DFT results

With DFT-r2SCAN, we obtain for SrMn2As2 (P-3m1, #164) (biaxially strained by +1% in the (0001) plane) (remark: not the ground state) a net magnetic moment of 1.36 μB per atom.